| Formula | System | Theory | N_gauche in the tails [per cell] | Mean number of surface anchoring bonds [per molecule] | avg. bond length, adsorbate O to substrate Al [Å] |
|---|---|---|---|---|---|
| clean AlN(10-10) | ordered monolayer of the carboxylic acid C12H24O3 (R-COOH → RCOO* + H*, R = 11-hydroxyundecyl, H* on a surface anion), grafting density 3.24 molecules/nm², 1 per simulation cell | rev-vdW-DF2 | 0 | 2 | 1.89 |